Computed values

| crystal | symmetry | system | measured | theory | result |
|---|---|---|---|---|---|
| Bi3In4Au4Sb | Cm | neutral antisite In on the Au sublattice (In_Au) (next to 5 In and 3 Sb), 36 atoms per supercell | - | HSE06 | density of states within about 0.4 eV of the Fermi level 0.347 states/eV per atom |
| CoTa4Si | P4/mcc | neutral Si-site vacancy (V_Si), 24 atoms per supercell | - | r2SCAN | mean outward shift of the defect site's first shell of neighbours -0.030 Å; largest shift of a host atom 0.035 Å |
| orthorhombic-I ZrO2 | Pbca | (010) surface, 10.0 Å film | bulk ZrO2 (phase not stated): band gap 5.8 eV (indirect) | PBEsol | calculated band gap 3.55 eV |
| rock-salt InAs | - | Na-for-In substitution (Na_In), 1 out of 16 | - | HSE06 | density of states within about 0.4 eV of the Fermi level 0.469 states/eV per atom |